Calculated properties

rVV10 run on C12H4I4O2S4 (P-1), at a pressure of 2 GPa finished: lowest zone-center optical phonon frequency (negative if imaginary) = 45.01 cm-1
r²SCAN+rVV10 run on LiCoCl3 (Cmc21), AFM, alternating (001) planes finished: largest atomic spin magnetic moment = 2.577 Bohr magnetons
SevenNet-l3i5+D3(BJ) (machine-learned potential) run on 3R-WS2 (R3m), under uniaxial strain of +1% in the [1-100] direction finished: strain energy = 0.871 meV/atom, axial stress under uniaxial loading (tensile positive) = 1.606 GPa
r2SCAN meta-GGA run on Nb5Mo4Co (P4/mmm) finished: lattice parameter along the a axis = 3.206 Å, lattice parameter c = 15.77 Å, mass per unit volume = 9.291 g/cm3, mean nearest-neighbor separation = 2.753 Å
DFT (PBEsol) run on HgCd3Se2Te2 (R3m), biaxial ε∥ = -3%, (10-10) plane finished: strain energy = 11.43 meV/atom, half-trace of the in-plane stress tensor (compression negative) = -1.922 GPa
r²SCAN+rVV10 run on Ca2RuIrO6 (C2/m) finished: theoretical E_gap = 0.00 eV
HSE06 hybrid DFT run on Mn2CuPdNi2 (P4/mmm), at a pressure of 4 GPa finished: theoretical E_gap = 0.00 eV
r²SCAN+rVV10 run on Ge4SiC3 (Pmm2), at 4 GPa finished: lattice parameter along the a axis = 3.352 Å, lattice constant b = 6.312 Å, lattice parameter c = 5.919 Å, mass per unit volume = 4.703 g/cm3, mean nearest-neighbor separation = 1.902 Å, minimum first-shell distance around Si = 1.918 Å
GFN1-xTB (tight binding) run on ordered AlP0.5As0.5 (R3m), biaxial ε∥ = -0.8%, (10-10) plane finished: strain energy = 1.097 meV/atom, half-trace of the in-plane stress tensor (compression negative) = -1.032 GPa
PET-OMat-S (machine-learned potential) run on TaAu (P4/mmm) finished: average volume per atom = 17.6 Å3/atom
MACE-MPA-0 (machine-learned potential) run on SrAu2Al2 (P4/nmm) finished: average volume per atom = 21.8 Å3/atom
DFT (PBEsol) run on Ca2Pd2Zn (Immm), +3.6% shear, axes [010] and [100] finished: theoretical E_gap = 0.00 eV
rSCAN run on Bi2Sb2STe5 (R3m), under uniaxial strain of +2% in the [11-20] direction finished: theoretical E_gap = 0.53 eV
MACE-MPA-0 (machine-learned potential) run on ScPtAuAl (F-43m) finished: polycrystalline longitudinal elastic wave velocity vl = 3.629 km/s, polycrystalline transverse sound velocity = 1.086 km/s, Debye temperature derived from elastic moduli = 143.3 K
r2SCAN meta-GGA run on Cr3Ge (Fm-3m), biaxial ε∥ = -1%, (111) plane finished: mean density of states in a window of roughly ±0.2 eV centred on EF = 0.618 states/eV per atom, mean Fermi speed = 2.411 10⁵ m/s, spin polarization around the Fermi energy = -98.75 %, largest atomic spin magnetic moment = 2.776 Bohr magnetons, orbital magnetic moment μL of the most magnetic species = -0.004 Bohr magnetons, strain energy = 1.835 meV/atom
LDA (VWN) run on RuCo5Cu2 (Immm), +1.5% shear, axes [001] and [100] finished: magnetic moment per atom = 0.98 μB per atom
DFT-LDA run on CdCu2I4 (I-42m) finished: ΔHf = -0.60 eV/atom
PET-MAD-S 1.6 (machine-learned potential) run on Sc4ZrS (C2/c), at a pressure of 1 GPa finished: average volume per atom = 22.9 Å3/atom
optB86b-vdW run on ZrSnPtS6 (P-31c) (remark: doubtful: it includes the strain energy of another functional's geometry) finished: ΔHf = -0.85 eV/atom
SevenNet-l3i5 (machine-learned potential) run on Sc8AsP5Te2 (Immm) finished: G_Hill = 38.97 GPa, Young's modulus E in the Hill approximation = 101.2 GPa, Poisson's ratio from the Hill-averaged bulk and shear moduli = 0.298, polycrystalline longitudinal elastic wave velocity vl = 5.643 km/s, polycrystalline transverse sound velocity = 3.027 km/s, Debye temperature derived from elastic moduli = 367.0 K
AM05 run on Bi2VAsO8 (I-4) finished: theoretical E_gap = 2.41 eV
DFT (PBEsol) run on Al4NP2Sb (Amm2), +4.5% shear strain between [010] and [001] finished: mean density of states in a window of roughly ±0.2 eV centred on EF = 0.192 states/eV per atom, strain energy = 6.414 meV/atom, τ = 2.379 GPa
DFT (PBEsol) run on Mo2CrRuN4 (P3m1) finished: mean density of states in a window of roughly ±0.2 eV centred on EF = 0.607 states/eV per atom
GW (G0W0@PBEsol) run on C3H12BN (R3m), at a pressure of 3 GPa finished: theoretical E_gap = 9.57 eV
r2SCAN meta-GGA run on Zn2WMoN4 (P-6m2) finished: lattice parameter along the a axis = 2.909 Å, lattice parameter c = 10.76 Å, mass per unit volume = 9.827 g/cm3, mean nearest-neighbor separation = 2.136 Å
PBEsol+DMFT run on Co2B (Fddd) finished: largest long-lived d-shell local moment in the paramagnetic state = 0.464 Bohr magnetons, largest instantaneous d-shell magnetic moment = 1.498 Bohr magnetons, quasi-particle mass in units of the bare band mass = 1.780
r2SCAN meta-GGA run on Zr8C4O (P-4m2), biaxial ε∥ = +1.5%, (001) plane finished: mean density of states in a window of roughly ±0.4 eV centred on EF = 0.499 states/eV per atom, strain energy = 8.074 meV/atom, half-trace of the in-plane stress tensor (compression negative) = 5.350 GPa
HSE06 hybrid DFT run on ErCoC (P42/mmc), +1.6% strain along [100], no Poisson relaxation finished: mean density of states in a window of roughly ±0.2 eV centred on EF = 0.205 states/eV per atom, spin polarization around the Fermi energy = 28.06 %, largest atomic spin magnetic moment = 2.973 Bohr magnetons
HISS run on CuZnS2O8 (C2/m), +2.25% biaxial strain in (001), no Poisson relaxation finished: magnetic moment per atom = 0.08 μB per atom
r2SCAN meta-GGA run on VNi5Cu2 (I4/mmm), biaxial ε∥ = +2.4%, (001) plane finished: average volume per atom = 11.1 Å3/atom
DFT (PBEsol) run on ordered In2S0.5Te2.5 (C2/m) finished: average In-site bond length (6 nearest neighbors) = 2.929 Å
LDA (VWN) run on Y2Pt3Pd3 (Pmmm), in the unit cell of Sc2Pt3Pd3 finished: mean density of states in a window of roughly ±0.2 eV centred on EF = 0.691 states/eV per atom